First-principles data

Q: What does HISS give for MgAlGaO4 (Imma)?
A: The theoretical Eg is 6.43 eV.

Q: What does r2SCAN give for Pb6S5 (C2/m) (+2% biaxial strain in the (001) plane)?
A: The theoretical Eg is 0.00 eV.

Q: What does Tersoff (force field) give for zinc blende gallium arsenide (+2.4% uniaxial strain along [111])?
A: The wavenumber of the lowest-lying optical phonon at the Brillouin zone centre (negative if imaginary) is 342.0 1/cm.

Q: What does r2SCAN give for Ba1 O6 W2 (C2/m)?
A: The wavenumber of the lowest-lying optical phonon at the Brillouin zone centre (negative if imaginary) is 82.87 1/cm.

Task: estimate the TM result for Pb4SSeTe2 (P3m1).
Answer: volume per atom 38.0 Å³/atom

Q: What does mBEEF give for Nb1 Ru1 V1 (I4mm)?
A: The formation energy per atom is -0.28 eV per atom.

Q: What does PET-OMat-S (machine-learned potential) give for La2Co3Ge (R-3m) (remark: without LO-TO splitting)?
A: The highest Γ-point phonon frequency is 239 1/cm.

Task: estimate the GW (G0W0 from HSE06) result for S3 Se1 Sn1 Zn2 (Cm).
Answer: theoretical Eg 3.16 eV

Q: What does PET-OMat-S (machine-learned potential) give for Ge1 Sn3 Zr8 (I4mm)?
A: The volume per atom is 22.4 Å³/atom.

Q: What does r2SCAN give for As1 Au1 Ca1 (P6̄m2) (+1.5% uniaxial strain along [1-100])?
A: The density of states within about 0.2 eV of the Fermi energy is 0.230 states/eV per atom, the average vF is 4.312 10⁵ m/s, the strain energy is 1.413 meV/atom and the stress along the uniaxial loading direction (positive for tension) is 1.292 GPa.

Task: estimate the r2SCAN result for C1 Mo2 N1 Ru1 W1 (C2).
Answer: mean interatomic distance between tungsten and its 3 nearest neighbouring atoms 2.105 Å

Q: What does LDA give for As1 Cl1 I2 Mg3 (Pm)?
A: The volume per atom is 31.0 Å³/atom.